Simulation summary

rev-vdW-DF2 gives triclinic SnZnCu2SeS3 (P1, No. 1) an excess enthalpy over a mechanical mixture of I-4 Cu2ZnSnS4 and I-4 Cu2ZnSnSe4 of 2.835 meV atom⁻¹.